| compound | space group | theory | remark | result | experiment |
|---|---|---|---|---|---|
| CaC2-type BaO2 | - | r2SCAN | - | bulk modulus 77 GPa | bulk modulus 105 GPa |
| I4/mmm K2MgH4(001) on a F-43m gallium arsenide (100) substrate | - | r2SCAN+rVV10 with HSE06 band edges | - | valence offset (film less substrate) -2.53 eV; conduction offset (film less substrate) 0.771 eV | - |
| Fm-3m Li3Sb(111) on R-3c Al2O3(0001) | - | r2SCAN+rVV10 with HSE06 band edges | - | valence offset (film less substrate) 4.53 eV; conduction offset (film less substrate) -2.64 eV | - |
| P6_3/mmc molybdenum diselenide (0001)/I4_1/a barium tungstate (001) | - | r2SCAN+rVV10 | - | work of separation 0.300 J/m²; shortest distance across 3.11 Å; interface dipole 0.0306 eV | - |
| arsenene/platinum dioxide vdW heterojunction | - | r2SCAN+rVV10 with HSE06 band edges | - | electron barrier from the lower sheet into the upper 0.964 eV | - |
| Fm-3m titanium nitride (100)/Pm-3m cesium auride (100) | - | r2SCAN+rVV10 | this method failed a lab check: work of separation | work of separation 0.537 J/m² | - |
| Pbcn MgTe2O5(110) on P63/mmc MoSe2(0001) | - | r2SCAN+rVV10 with HSE06 band edges | - | valence offset (film less substrate) -0.608 eV; conduction offset (film less substrate) 1.26 eV | - |
| P-42_1m AgYTe2(001)/Pm-3m KHgF3(100) | - | r2SCAN+rVV10 | - | work of separation 2.00 J/m²; shortest distance across 2.08 Å; interface dipole 0.533 eV | - |
| P-3m1 Er2O2Se(01-11) on I4/mcm CsN3(112) | - | r2SCAN+rVV10 | - | work of separation 0.503 J/m²; shortest distance across 2.46 Å; interface dipole 2.04 eV | - |
| P-3m1 Sm2O2Se(01-11)/Fd-3m germanium(100) | - | r2SCAN+rVV10 | - | shortest distance across 2.51 Å; interface dipole -1.17 eV | - |
| I4/mmm Th2N2Te(101) on a Pnma molybdenum trioxide (100) substrate, fit 2 | - | r2SCAN+rVV10 with HSE06 band edges | - | valence offset (film less substrate) 3.26 eV; conduction offset (film less substrate) 2.11 eV | - |
| Fd-3m TiW(100) [bcc (100)] contact on Pnma strontium carbonate (101) | - | r2SCAN+rVV10 with HSE06 band edges | this method failed a lab check: a barrier's change between two metals on one substrate | electron barrier 1.25 eV; hole barrier 5.15 eV | - |
| Fm-3m Co2FeAl(110)/P6_3/m silicon nitride (10-10) | - | r2SCAN+rVV10 | - | shortest distance across 2.01 Å; interface dipole -0.624 eV | - |
| Fm-3m Ag(100) on P-42m AgIn5Se8(001) | - | r2SCAN+rVV10 | this method failed a lab check: work of separation | work of separation 0.816 J/m² | - |
| interface of Sr0.5Pb0.5HfO3 with barium stannate, pseudomorphic on PrScO3(001) | - | a dielectric-dependent hybrid + SOC | - | hole barrier from the first layer into the second 1.47 eV; computed first layer's gap 4.15 eV; computed second layer's gap 3.55 eV | - |
| R-3m barium hexafluorosilicate (11-20) on a R-3m barium hexafluorogermanate (11-20) substrate | - | r2SCAN+rVV10 with HSE06 band edges | - | valence offset (film less substrate) 0.0454 eV; conduction offset (film less substrate) 1.81 eV | - |
| ZrAs | Fm-3m | r2SCAN | - | formation energy -1.27 eV/atom | - |
| Pnma lanthanum yttrium oxide (100)/Fm-3m argon(110) | - | r2SCAN+rVV10 | - | work of separation 0.139 J/m²; shortest distance across 3.17 Å; interface dipole 0.489 eV | - |
| P2_1/m zirconium triselenide (001)/P4_2/mnm tin dioxide (100) | - | r2SCAN+rVV10 | - | work of separation 0.264 J/m²; shortest distance across 3.16 Å; interface dipole -0.521 eV | - |
| Cccm SrGa2Te4(010) on a P6_3mc indium nitride (10-10) substrate | - | r2SCAN+rVV10 with HSE06 band edges | - | valence offset (film less substrate) 0.554 eV; conduction offset (film less substrate) 0.716 eV | - |
| interface of In0.875Ga0.125As with In0.8125Al0.0625Ga0.125As, pseudomorphic on In0.875Al0.125As(001) | - | HSE06 + SOC | - | electron barrier from the first layer into the second 0.0843 eV; hole barrier from the first layer into the second 0.0251 eV; computed first layer's gap 0.338 eV; computed second layer's gap 0.448 eV | - |
| Au3Nb/amorphous silica gate stack | - | r2SCAN with HSE06 band edges | a learned potential made the glass; doubtful | hole barrier 4.75 eV | - |
| P63mc ZnO(0001)A on P-3m1 SnS2(0001) | - | r2SCAN+rVV10 | - | work of separation 0.534 J/m²; shortest distance across 1.59 Å; interface dipole -0.665 eV | - |
| I4/mmm indium(110)/Pm-3m LaZn(100) | - | r2SCAN+rVV10 | - | work of separation 1.96 J/m²; shortest distance across 2.84 Å; contact potential 0.0539 eV | - |